{"compound": "InGeTe3", "space_group": "R-3", "method": "r2SCAN", "total (electronic + ionic) dielectric constant": 16.8}